First-principles data

Crystal, Case, Method, Shortest distance from the molecule's H to the sheet's H [Å], Longest N-H bond length in the molecule [Å], Maximum displacement of the membrane atoms [angstrom], net spin magnetisation [Bohr magnetons]
one NH3 molecule on free-standing monolayer h-BN with a triangular nine-atom hole (six B and three N) whose 9 rim atoms each carry one H, in its physisorption well, r2SCAN+rVV10, 2.36, 1.020, 0.23, 0.00